Simulation summary

According to r²SCAN+rVV10, BaGaSiH (space group P3m1) has a theoretical electronic band gap of 0.73 eV.